Computed values

According to HSE06 ΔSCF on r2SCAN+rVV10 geometries, a C atom (in C3H9OSi; bonded to 2 H, O and C) of the adsorbed product of the step O-H* + SiHMe(OEt)2 → O-SiHMe(OEt)* + EtOH on a-SiO2 (4.1 OH/nm²) (coverage 0.69 per nm²) (remark: not checked against measurements; one small patch, and a learned potential made the glass; the surface is metastable, as it has a lower form; the product may have lower forms) has a core-level C 1s binding-energy shift (relative to C bonded to 2 H, O and C in gaseous SiHMe(OEt)2) of -0.02 eV.
At the r2SCAN ΔSCF on r2SCAN+rVV10 geometries level, a C atom (bonded to 3 H and C) of intact adsorbed EtOH on hydroxylated monoclinic HfO2(-111), with 2.3 terminal OH, 2.3 bridging OH and 2.3 H2O per nm² (coverage 0.76 per nm²) (remark: not checked against measurements) shows a core-level C 1s binding-energy shift (relative to C bonded to 3 H and C in gaseous EtOH) of -0.09 eV, an initial-state part of the C 1s shift (relative to C bonded to 3 H and C in gaseous EtOH) of 0.90 eV and a final-state (screening) part of the C 1s shift (relative to C bonded to 3 H and C in gaseous EtOH) of -0.99 eV.